rhombohedral LiMoC2 (space group R-3m) was studied in GGA-PBEsol, where its formation energy from the elements equals 0.6 eV/atom. A sheet of CaSnO2 was studied in HSE06@PBE, where its theoretical band gap equals 2.7 eV. Within GGA-PBE, orthorhombic GeTaCSn (space group Pmm2) is found to have an average volume per atom of 20 Å^3/atom. Within PBE+D3(BJ), SnPtTe4 (space group P2/m) (+2% uniaxial strain along [010]) is found to have a unit-cell parameter a of 5.318 Å, a cell parameter along the b axis of 4.222 Å, a c-axis lattice parameter of 7.245 Å, a crystal density of 8.414 g cm⁻³, an avg. NN distance rNN of 2.778 Å and a shortest Sn–neighbor distance in the first coordination shell of 2.964 Å.